Computed values

Calculations on intermetallic Fe9Pt2Pd [P4/mmm, No. 123] (+1.5% (100) biaxial strain) with EAM (force field) yield an E(ε) − E(0) of 1.032 meV per atom and an average in-plane stress (σxx + σyy)/2 (tensile > 0) of 0.679 GPa.
Calculations on ScLuAl2O6 [I-42m] with PBE yield a theoretical direct band gap of 3.031 eV.